Simulation summary

## gaseous GaC7H10N, the monomer of Ga2(C5H4N)2(Me)4 (C5H4N has SMILES [c-]1ccccn1), from the crystal with space group C2/c, 4 formula units per primitive cell, an ordered model of a disordered crystal
rev-vdW-DF2 results
dipole moment: 1.95 D